Computed values

Task: estimate the DFT (PBEsol) result for monoclinic Mn2AlCoC4 (space group C2).
Answer: N(E) within ~0.4 eV of EF 0.637 states/eV per atom, spin polarization around the Fermi energy -6.57 % and highest spin moment of any atom 0.613 Bohr magnetons